Computed values

Compound	Space group	Case	Method	Result
HfW₂VC₄	I4/mmm	-	HSE06	density of states within about 0.2 eV of the Fermi energy 0.401 states/eV per atom
Nb3W2Mo	P2/m	+1.5% uniaxial strain along [001]	PBEsol	density of states within about 0.2 eV of the Fermi energy 0.601 states/eV per atom; energy relative to the unstrained structure 2.579 meV per atom; stress along the uniaxial loading direction (positive for tension) 3.163 GPa